First-principles data

1. hcp osmium, +0.75% shear strain between [0001] and [1-100]: PET-OMAD-S (machine-learned potential) energy relative to the unstrained cell 0.527 meV/atom, shear stress 1.603 GPa